First-principles data

At the r²SCAN on HSE06 geometries level, a nickel interstitial defect in monoclinic HfO₂ (P2₁/c) (charge -1, spin 1/2, about C1 symmetry, nucleus: Hf with 7 O at 2.06 to 2.32 Å and 1 Ni at 2.56 Å, 2.56 Å from the atom with the most spin) (remark: this charge is never the stable one) shows a Voronoi spin population of the atom of 0.108 electrons.